DFT (r2SCAN) run on TiTa2NbC4 (100) (I-4m2, no. 119), 8.8 Å slab finished: density of electronic states g(E) within roughly 0.2 eV on either side of the Fermi level = 0.270 states/eV per atom
DFT (r2SCAN) run on HfTiNiSi3 (010) (Amm2, no. 38), 5.6 Å slab (remark: doubtful: it includes the strain energy of another functional's geometry) finished: E_surf = 2.0 J/m^2
PBEsol+DMFT run on Fe4CoNi2 (Fmm2, no. 42) finished: largest persistent d-electron local moment in the paramagnet = 2.215 μ_B, maximum instantaneous local moment of a d shell = 2.572 μ_B
DFT-PBEsol run on ZrV2Ga4 (I4/mmm, no. 139) finished: formation enthalpy = -0.5 eV/atom
hybrid DFT (HSE06) run on Sc5GeTe4 (100) (I4/m, no. 87), 18.2 Å slab finished: electron work function = 3.1 eV
hybrid DFT (HSE06) run on Zr6NbRh5 (001) (Immm, no. 71), 20.6 Å slab (remark: doubtful: it includes the strain energy of another functional's geometry) finished: E_surf = 1.6 J/m^2
PBEsol+DMFT run on Sc3Pd2In3 (P-62m, no. 189) finished: largest persistent d-electron local moment in the paramagnet = 0.016 μ_B, maximum instantaneous local moment of a d shell = 0.750 μ_B, quasiparticle mass enhancement = 1.002
hybrid DFT (HSE06) run on Hf4AuZnC2 (P-6m2, no. 187), neutral V_Zn, 32-atom host supercell finished: density of electronic states g(E) within roughly 0.4 eV on either side of the Fermi level = 0.467 states/eV per atom
rev-vdW-DF2 run on AgBSe2 (110) (I-42d, no. 122), 10.0 Å slab finished: EA = 3.9 eV
DFT (LDA) run on Ti2TaIr, (110) film, about 9 Å thick, with Rh for the outermost Ir finished: density of electronic states g(E) within roughly 0.2 eV on either side of the Fermi level = 1.020 states/eV per atom
DFT (r2SCAN) run on Co2Cu5 (C2/m), (100) surface, 8.2 Å film finished: electron work function = 4.6 eV
PET-MAD-S 1.6 (machine-learned potential) run on Zr2TiAl3 (P63/mmc, no. 194) (remark: without LO-TO splitting) finished: maximum zone-center phonon frequency (no LO-TO splitting) = 419 cm-1
r²SCAN+SOC run on LaCu2 (I41/amd), (110) surface, 12.7 Å film finished: electron work function = 3.1 eV
DFT-PBEsol run on gamma-CuTi-type TiAg, Sn_Ti, 1 in every 16 substituted finished: ΔE_sub = -0.3 eV
HLE16 run on GaB2P2Sb (11-20) (P3m1, no. 156), 5.4 Å slab finished: electron work function = 6.1 eV
DFT (LDA) run on Rb4Zn2PbSn (Amm2, no. 38), neutral V_Sn, pure-element reservoirs, 32-atom supercell (remark: doubtful: it includes the strain energy of another functional's geometry) finished: energy of formation = 1.8 eV